Computed values

At the HISS level, an O vacancy near the interface of amorphous HfO2 on amorphous SiO2 (0.6 Å into the amorphous HfO2 from interface 2, total charge +1, reaction: H in the O vacancy → the vacancy + H on a nearby anion) (remark: one path at one site in one model; an end point may not be fully relaxed; the path dips below its start; the products have a lower arrangement; not checked against measurements) shows a reaction energy (final less initial state) of 2.11 eV.
At the LC-ωPBE level, a threefold-coordinated N with a dangling bond (bonded to three Ga) near Si₃N₄/GaN interfaces on polar GaN faces (0.9 Å into the GaN from interface 2, the N face, (000-1), of GaN against Si3N4, total charge 0, reaction: N• + H2 → N-H + H) (remark: one path at one site in one model; the released atom ends up bonded, not free; an end point may not be fully relaxed; the path dips below its end; not checked against measurements) shows a reaction energy (final less initial state) of -0.58 eV.
According to hybrid DFT (HSE06), a regular Si-N bond near the interface of nitrided SiO2 on 4H-SiC(11-20) (0.8 Å into the 4H-SiC from interface 1, total charge 0, reaction: among the atoms of Si-N + HF, a step that breaks F-H and forms Si-F and N-H) (remark: one path at one site in one model; not checked against measurements) has a reaction energy (final less initial state) of 0.49 eV.
At the DFT (r2SCAN) level, an Al dangling bond (backed by three N) near the interface of Si3N4 on the polar faces of Al0.25Ga0.75N (0.7 Å into the Al0.25Ga0.75N from interface 1, the metal face, (0001), of Al0.25Ga0.75N against Si3N4, total charge 0, reaction: among the atoms of Al-H + HF, a step that breaks Al-H and N-H and forms H-H) (remark: one path at one site in one model; not checked against measurements) shows a reaction energy (final less initial state) of -0.18 eV.
According to r²SCAN+rVV10, a regular Si-O bond near the interface of nitrided SiO2 on Si(001) (0.9 Å into the amorphous SiO2 from interface 1, total charge 0, reaction: among the atoms of Si-O + H2, a step that breaks H-H and forms Si-H and O-H) (remark: one path at one site in one model; not checked against measurements) has a reaction energy (final less initial state) of 2.32 eV.
At the r²SCAN+rVV10 level, a trivalent germanium defect bonded to three oxygen atoms near the boundary between nitrided GeO₂ and (001) germanium (5.1 Å into the amorphous GeO2 from interface 1, total charge 0, reaction: Ge• + H2 → Ge-H + H) (remark: one path at one site in one model; the end was held apart, and is no minimum; not checked against measurements) shows a reaction energy (final less initial state) of 0.96 eV.
At the r²SCAN+rVV10 level, an As dangling bond with one As, one Ga and one In back-bond near the Al₂O₃/As-terminated In₀.₅Ga₀.₅As(001) interface (1.3 Å into the In0.5Ga0.5As from interface 1, the upper As-terminated (001) face of In0.5Ga0.5As against Al2O3, total charge 0, reaction: As-H + HF → As-F + H2) (remark: one path at one site in one model; an end point may not be fully relaxed; the path dips below its start; not checked against measurements) shows a reaction energy (final less initial state) of 0.24 eV.
According to RPBE, regular network Hf-O bond near the interface of a-InGaZn₄O₇ with an a-HfO₂ overlayer (1.7 Å into the amorphous HfO2 from interface 2, total charge 0, reaction: among the atoms of Hf-O + HF, a step that breaks In-F, Zn-F, Hf-O, Hf-O and O-H and forms Zn-O, O-H, Hf-F and Hf-F) (remark: one path at one site in one model; may include a change elsewhere in the stack; not checked against measurements) has a reaction energy (final less initial state) of 1.11 eV.